Calculated properties

Crystal; System; Theory; Remark; Result
β-Si3N4(0001) with surface group densities of 6.0 nm⁻² for OH and 6.0 nm⁻² for NH; etch step (*N)2(*NH)Si(OH) + HF(g) + NH3(g) → (*N)2(*NH)SiF + H2O(g) + NH3(g) (HF replacing OH, with NH3 as the proton's relay), 1.50 nm² supercell; HSE06-D3(BJ)//r2SCAN+rVV10 with a CCSD(T) cluster correction; "r2SCAN+rVV10 missed its lab check on barriers; a higher saddle may lie on the way; a lower path may exist; the saddle covers only a later part of the step; the surface is metastable, as it has a lower form"; transition state energy ETS referenced to the free reactants 0.25 eV
bare Ti(0001) surface; reaction TiCl4 → TiCl3* + Cl* (dissociative adsorption), surface cell area 1.19 nm²; r2SCAN+rVV10; "this method missed its lab check on barriers; other bonds change too; r2SCAN+rVV10's magnetism here may be an artefact"; "relative energy of the transition state (zero = separated reactants) -5.24 eV; ΔE‡_rev 0.35 eV"
amorphous phase of GeSe; reaction Ge-Ge + CH3OH → Ge-OCH3 + H-Ge of one molecule with one Ge-Ge bond, one bond chosen as typical (2.6 Å), attacked Ge coordinated by 3 Se and 1 Ge, leaving Ge by 2 Se and 1 Ge, angles to the bond 94°, 103°; rev-vdW-DF2 on r2SCAN+rVV10 geometries; "barely checked against measurements; a learned potential made the glass; probably about 0.2 eV too low, to judge by coupled cluster on molecules; the attacked bond doesn't fully break"; "ETS (vs. free gas + empty glass) 2.18 eV; barrier height from the molecule's lowest-energy configuration adjacent to the bond 1.93 eV"
hydroxylated β-Ga2O3(010) with 5.8 terminal and 5.8 bridging OH/nm²; reaction O-H* + Sn(OMe)4 → O-Sn(OMe)3* + MeOH (first ligand exchange), surface cell area 1.37 nm²; r2SCAN+rVV10; "this method missed its lab check on barriers; a higher saddle may lie on the way"; "relative energy of the transition state (zero = separated reactants) -2.37 eV; backward barrier from the adsorbed products 0.01 eV"
α-quartz SiO2(0001) with 9.7 F per nm²; etch step (*O)2SiF2 + Cl(g) → (*O)SiClF2 + *O• (Cl• breaking the Si-O back bond, from the Si side), 1.44 nm² cell; r2SCAN+rVV10; "this method missed its lab check on barriers; semilocal DFT tends to lower or remove radicals' barriers; without the halogen atom's spin-orbit coupling"; apparent activation barrier relative to the separated reactants 1.21 eV
amorphous phase of As2Se3; reaction Se-Se + HCl → Se-Cl + H-Se of one molecule with one Se-Se bond, minimum over the sampled bonds of this type; PBE0-D3(BJ) on r2SCAN+rVV10 geometries; "barely checked against measurements; a learned potential made the glass; probably about 0.2 eV too low, to judge by coupled cluster on molecules"; ETS (vs. free gas + empty glass) 0.70 eV
amorphous phase of Al2SiO5; reaction Al-O + HBr → Al-Br + H-O of one molecule with one Al-O bond, single 2.09 Å bond chosen for low ETS, 5 O around the attacked Al, 1 Si and 2 Al around the leaving O, whose other bonds make 92° and 132° with this one; PBE0-D3(BJ) on r2SCAN+rVV10 geometries; "barely checked against measurements; a learned potential made the glass; probably about 0.2 eV too low, to judge by coupled cluster on molecules; the search is unsure in glasses with a metal"; "ETS (vs. free gas + empty glass) 0.07 eV; barrier height from the molecule's lowest-energy configuration adjacent to the bond 0.70 eV"
borosilicate glass (BSG) with 4 B atoms per 15 Si atoms (Si30B8O72 cell); reaction B-O + H2 → B-H + H-O of one molecule with one B-O bond, on average for 3 bonds taken as representative; r2SCAN on r2SCAN+rVV10 geometries; "barely checked against measurements; the glass is a bond-switching model; probably about 0.2 eV too low, to judge by coupled cluster on molecules; at some sites the attacked bond doesn't fully break"; "ETS (vs. free gas + empty glass) 2.14 eV; barrier height from the molecule's lowest-energy configuration adjacent to the bond 1.95 eV"
hydrogenated amorphous silicon carbonitride (SiCN:H) with 21% H (modelled as Si46N32C26H28); reaction Si-H + HBr → Si-Br + H2 of one molecule with one Si-H bond, at one 1.5 Å bond picked as typical, with the attacked Si bonded to H at 1.50, C at 1.78, C at 1.82 and C at 1.97 Å, and the leaving H to 1 Si; r2SCAN+rVV10; "barely checked against measurements; the glass is a bond-switching model; other bonds change too; this glass's gap and easiest reactions may be those of defects; probably about 0.2 eV too low, to judge by coupled cluster on molecules"; "ETS (vs. free gas + empty glass) 0.66 eV; barrier height from the molecule's lowest-energy configuration adjacent to the bond 1.19 eV"
amorphous phase of TeO2; reaction Te-O + H2O → Te-OH + H-O of one molecule with one Te-O bond, one representative site, d(Te–O) = 1.86 Å, ∠Te–O–Te = 156°, attacked Te bound to 4 O, leaving O to 2 Te; rev-vdW-DF2 on r2SCAN+rVV10 geometries; "barely checked against measurements; a learned potential made the glass; other bonds change too; probably about 0.2 eV too low, to judge by coupled cluster on molecules"; "ETS (vs. free gas + empty glass) 1.10 eV; barrier height from the molecule's lowest-energy configuration adjacent to the bond 1.42 eV"
amorphous Zn2SiO4; reaction Si-O + NH3 → Si-NH2 + H-O of one molecule with one Si-O bond, mean over 3 typical bonds; rev-vdW-DF2 on r2SCAN+rVV10 geometries; "barely checked against measurements; a learned potential made the glass; probably about 0.2 eV too low, to judge by coupled cluster on molecules; the search is unsure in glasses with a metal; at some sites the attacked bond doesn't fully break; at some sites a higher saddle may lie on the way"; ETS (vs. free gas + empty glass) 2.05 eV
amorphous phase of GeSe2; reaction Se-Se + H2S → Se-SH + H-Se of one molecule with one Se-Se bond, at one 2.36 Å bond picked as typical, with the attacked Se bonded to 1 Ge and 1 Se, and the leaving Se to 1 Se and 1 Ge at an angle of 101° to the bond; rev-vdW-DF2 on r2SCAN+rVV10 geometries; "barely checked against measurements; a learned potential made the glass; other bonds change too; probably about 0.2 eV too low, to judge by coupled cluster on molecules; the highest of 2 saddles; a higher saddle may lie on the way"; "ETS (vs. free gas + empty glass) 1.06 eV; barrier height from the molecule's lowest-energy configuration adjacent to the bond 1.40 eV"